Computed values

Within r2SCAN+rVV10, orthorhombic Sr$_{9}$As$_{16}$Te$_{9}$ in Pmn2$_{1}$ is found to have a bulk modulus of 34 GPa. Within r2SCAN, tetragonal YTaO$_{4}$ (yttrium tantalate) in I4$_{1}$/amd is found to have a bulk modulus of 139 GPa. Within r2SCAN, orthorhombic DyAlO$_{3}$ (dysprosium aluminate) in Pnma is found to have a bulk modulus of 213 GPa. monoclinic Mg$_{2}$Be$_{6}$Te$_{3}$Se$_{5}$ in Pm was studied in r2SCAN+rVV10, where its bulk modulus equals 64 GPa. tetragonal Ag$_{8}$As in I4/mmm was studied in r2SCAN, where its bulk modulus equals 101 GPa. cubic YCo in Pm$\bar{3}$m was studied in r2SCAN, where its bulk modulus equals 73 GPa. Pd2B in Pbcn was studied in r2SCAN, where its bulk modulus equals 189 GPa. orthorhombic B$_{3}$AsO$_{6}$ in P2$_{1}$2$_{1}$2$_{1}$ was studied in r2SCAN+rVV10, where its bulk modulus equals 13 GPa. cubic Ti$_{8}$N$_{7}$ in P4$_{3}$32 was studied in r2SCAN, where its bulk modulus equals 254 GPa. triclinic Ti$_{8}$GeSi$_{7}$ in P$\bar{1}$ was studied in r2SCAN, where its bulk modulus equals 152 GPa. Within r2SCAN+D4, rhombohedral Zr$_{6}$As$_{5}$N$_{2}$H$_{2}$ in R$\bar{3}$m is found to have a bulk modulus of 83 GPa. Within r2SCAN, trigonal BiAlWO$_{6}$ in P3 is found to have a bulk modulus of 91 GPa.